Simulation summary

hexagonal YPt2B (P6_222, no. 180) (r2SCAN structure) was studied in DFT-PBEsol, where its average carrier speed at the Fermi level equals 3.19 ×10⁵ m/s. body-centered cubic Ta (r2SCAN structure) was studied in DFT-PBEsol, where its average carrier speed at the Fermi level equals 6.78 ×10⁵ m/s.